DFT results

When TiSSe (Pc) is calculated with vdW-DF-cx (remark: doubtful: it includes the strain energy of another functional's geometry), the ΔE vs. I212121 order is -0.029 meV atom⁻¹.

When AgAlSTe (C2) (C2 order) is calculated with DFT-r2SCAN, the ΔE vs. I212121 order is 9.923 meV atom⁻¹.

We ran B1WC on triclinic CuAlSTe (P1) (remark: doubtful: it includes the strain energy of another functional's geometry) and found that its ΔE vs. I212121 order is 45.08 meV atom⁻¹.

When orthorhombic KAlSeTe (P222_1) is calculated with DFT-HSE06, the ΔE vs. I212121 order is -4.661 meV atom⁻¹.

When monoclinic AgInTeSe (Cc) (P1 order with 67% unlike pairs) is calculated with MACE-MPA-0 (machine-learned potential), the ΔE vs. I212121 order is -6.228 meV atom⁻¹.

When MgGeSbAs (C2) (C2 order with 67% unlike pairs) is calculated with DFT-HSE06 (remark: doubtful: it includes the strain energy of another functional's geometry), the ΔE vs. I212121 order is -0.003 meV atom⁻¹.

When orthorhombic CdSnAsP (Ama2) (C2 order with 58% unlike pairs) is calculated with DFT-PBEsol, the ΔE vs. I212121 order is 2.458 meV atom⁻¹.

We ran DFT (LDA) on monoclinic CdGePSb (Pc) (P1 order with 50% unlike pairs) (remark: doubtful: it includes the strain energy of another functional's geometry) and found that its ΔE vs. I212121 order is 13.88 meV atom⁻¹.